According to HSEsol, a (010) slab of GeO$_2$ [Pna2$_1$, no. 33] (14.3 Å slab) has a CBM depth below vacuum of 5.19 eV.